*Si3H8 → *SiH3SiH2SiH2 + *H on the Ni/Si-terminated NiSi(111) facet; harmonic transition-state theory on rev-vdW-DF2 (remark: this method missed its lab check on barriers); log10 of the forward rate constant in s⁻¹ at 200 °C: 12.4; log10 of the forward rate constant in s⁻¹ at 300 °C: 12.3; log10 of the forward rate constant in s⁻¹ at 400 °C: 12.2; log10 of the reverse rate constant in s⁻¹ at 300 °C, per site at unit coverages: 2.9; log₁₀ of the surface reaction probability per collision from the gas phase at 300 °C: -0.1
MoO(NH3)Cl3* → MoOCl3* + NH3* on the Mo/N-terminated β-Mo2N(001) surface; harmonic transition-state theory on r2SCAN+rVV10//rev-vdW-DF2 (remark: the same calculation in rev-vdW-DF2 missed its lab check on barriers; only an estimate, as no saddle converged); log10 of the forward rate constant in s⁻¹ at 200 °C: 2.8; log10 of the forward rate constant in s⁻¹ at 300 °C: 4.8; log10 of the forward rate constant in s⁻¹ at 400 °C: 6.2
reaction Ta(N(CH3)2)(NH3)* → Ta(HN(CH3)2)(NH2)* on N-terminated ε-TaN(10-11); harmonic transition-state theory on rev-vdW-DF2 (remark: this method missed its lab check on barriers); log10 of the forward rate constant in s⁻¹ at 200 °C: 4.3; log10 of the forward rate constant in s⁻¹ at 300 °C: 5.7; log10 of the forward rate constant in s⁻¹ at 400 °C: 6.7; log10 of the reverse rate constant in s⁻¹ at 300 °C: 4.7
CH2OH(ads) → HCHO(ads) + H(ads) on the Ru(0001) surface; harmonic transition-state theory on optB88-vdW//rev-vdW-DF2 (remark: the same calculation in rev-vdW-DF2 missed its lab check on barriers); log10 of the forward rate constant in s⁻¹ at 200 °C: 7.3; log10 of the forward rate constant in s⁻¹ at 300 °C: 8.4; log10 of the forward rate constant in s⁻¹ at 400 °C: 9.1; log10 of the reverse rate constant in s⁻¹ at 300 °C, per site at unit coverages: 3.3
surface decomposition of CH3CH* to CH3C* + H* on the Si termination of Mo3Si(110); harmonic transition-state theory on rev-vdW-DF2 (remark: this method missed its lab check on barriers); log10 of the forward rate constant in s⁻¹ at 200 °C: 9.7; log10 of the forward rate constant in s⁻¹ at 300 °C: 10.3; log10 of the forward rate constant in s⁻¹ at 400 °C: 10.7; log10 of the reverse rate constant in s⁻¹ at 300 °C, per site at unit coverages: 11.4
SiCl2CH2CHCH2* → CH2CHCH2* + SiCl2* over the Si-terminated (011) facet of IrSi (b < a < c); harmonic transition-state theory on rev-vdW-DF2 (remark: this method missed its lab check on barriers); log10 of the forward rate constant in s⁻¹ at 200 °C: 5.5; log10 of the forward rate constant in s⁻¹ at 300 °C: 7.0; log10 of the forward rate constant in s⁻¹ at 400 °C: 8.0; log10 of the reverse rate constant in s⁻¹ at 300 °C, per site at unit coverages: 3.9
reaction cyclo[CH(SiCl)CHCHCHCH]* → cyclo[CH(Si)CHCHCHCH]* + Cl* on Si-terminated hexagonal MoSi2(10-11); harmonic transition-state theory on r2SCAN+rVV10//rev-vdW-DF2 (remark: the same calculation in rev-vdW-DF2 missed its lab check on barriers); log10 of the forward rate constant in s⁻¹ at 200 °C: 8.7; log10 of the forward rate constant in s⁻¹ at 300 °C: 9.4; log10 of the forward rate constant in s⁻¹ at 400 °C: 9.8; log10 of the reverse rate constant in s⁻¹ at 300 °C, per site at unit coverages: 4.4
dissociation step SiH3SiH2(a) → SiH3(a) + SiH2(a) on the Si-terminated C49-TiSi2(021) slab (bulk cell with a < c < b); harmonic transition-state theory on RPBE//rev-vdW-DF2; log10 of the forward rate constant in s⁻¹ at 200 °C: 8.3; log10 of the forward rate constant in s⁻¹ at 300 °C: 9.1; log10 of the forward rate constant in s⁻¹ at 400 °C: 9.7; log10 of the reverse rate constant in s⁻¹ at 300 °C, per site at unit coverages: 5.3
elementary step MoCl* + H* → Mo* + HCl* on Mo5Si3(110) with Si termination; harmonic transition-state theory on r2SCAN+rVV10//rev-vdW-DF2 (remark: the same calculation in rev-vdW-DF2 missed its lab check on barriers; the saddle is mainly another motion than the bond's breaking); log10 of the forward rate constant in site⁻¹ s⁻¹ at 200 °C and unit coverages: -14.3; log10 of the forward rate constant in site⁻¹ s⁻¹ at 300 °C and unit coverages: -9.3; log10 of the forward rate constant in site⁻¹ s⁻¹ at 400 °C and unit coverages: -5.7; log10 of the reverse rate constant in s⁻¹ at 300 °C, per site at unit coverages: 12.9
SiHF2(ads) → SiHF(ads) + F(ads) on the W(110) surface; harmonic transition-state theory on rev-vdW-DF2 (remark: this method missed its lab check on barriers); log10 of the forward rate constant in s⁻¹ at 200 °C: 9.7; log10 of the forward rate constant in s⁻¹ at 300 °C: 10.2; log10 of the forward rate constant in s⁻¹ at 400 °C: 10.6; log10 of the reverse rate constant in s⁻¹ at 300 °C, per site at unit coverages: 8.7
decomposition of adsorbed CH3NH to adsorbed CH3 and adsorbed NH on Al/Co-terminated CoAl(110); harmonic transition-state theory on r2SCAN+rVV10//rev-vdW-DF2 (remark: the same calculation in rev-vdW-DF2 missed its lab check on barriers; the slab's lower magnetic state isn't used); log10 of the forward rate constant in s⁻¹ at 200 °C: -0.4; log10 of the forward rate constant in s⁻¹ at 300 °C: 1.9; log10 of the forward rate constant in s⁻¹ at 400 °C: 3.6; log10 of the reverse rate constant in s⁻¹ at 300 °C, per site at unit coverages: -6.1
surface decomposition of CH3I* to CH3* + I* on the Si termination of NiSi2(111); harmonic transition-state theory on optB88-vdW//rev-vdW-DF2 (remark: the same calculation in rev-vdW-DF2 missed its lab check on barriers); log10 of the forward rate constant in s⁻¹ at 200 °C: 6.0; log10 of the forward rate constant in s⁻¹ at 300 °C: 7.0; log10 of the forward rate constant in s⁻¹ at 400 °C: 7.8; log10 of the reverse rate constant in s⁻¹ at 300 °C, per site at unit coverages: -8.9; log₁₀ of the surface reaction probability per collision from the gas phase at 300 °C: -4.4
MoHI3(ads) → MoI3(ads) + H(ads) on the Mo(110) surface; harmonic transition-state theory on optB88-vdW//rev-vdW-DF2 (remark: the same calculation in rev-vdW-DF2 missed its lab check on barriers); log10 of the forward rate constant in s⁻¹ at 200 °C: 9.9; log10 of the forward rate constant in s⁻¹ at 300 °C: 10.5; log10 of the forward rate constant in s⁻¹ at 400 °C: 10.9
the reaction SiCl2(CH3)2* → SiCl(CH3)2* + Cl* on Cu(111); harmonic transition-state theory on optB88-vdW//rev-vdW-DF2 (remark: the same calculation in rev-vdW-DF2 missed its lab check on barriers); log10 of the forward rate constant in s⁻¹ at 200 °C: 2.6; log10 of the forward rate constant in s⁻¹ at 300 °C: 4.3; log10 of the forward rate constant in s⁻¹ at 400 °C: 5.5; log10 of the reverse rate constant in s⁻¹ at 300 °C, per site at unit coverages: 2.4; log₁₀ of the surface reaction probability per collision from the gas phase at 300 °C: -7.3
the reaction CoCp(CO)2* → Co(cyclo[CCHCHCHCH])(CO)2* + H* on Si-terminated CoSi2(111) precovered with 16.1 Si per nm², 1.49 nm² cell; harmonic transition-state theory on r2SCAN+rVV10//rev-vdW-DF2 (remark: the same calculation in rev-vdW-DF2 missed its lab check on clean surfaces' barriers; the barrier may be too high, as the path starts above the reactants' lowest state; the barrier may be too low, as DFT didn't follow the whole path; may be too fast, as any rise to the separated fragments isn't counted); log10 of the forward rate constant in s⁻¹ at 200 °C: 4.2; log10 of the forward rate constant in s⁻¹ at 300 °C: 5.8; log10 of the forward rate constant in s⁻¹ at 400 °C: 7.0; log₁₀ of the surface reaction probability per collision from the gas phase at 300 °C: -2.9
the reaction cyclo[CH(SiI3)CHCHCHCH]* → (Cp)* + SiI3* on Si-terminated NbSi2(10-12); harmonic transition-state theory on RPBE//rev-vdW-DF2 (remark: the reactant is unbound in this method, so this means little); log10 of the forward rate constant in s⁻¹ at 200 °C: 7.4; log10 of the forward rate constant in s⁻¹ at 300 °C: 8.6; log10 of the forward rate constant in s⁻¹ at 400 °C: 9.5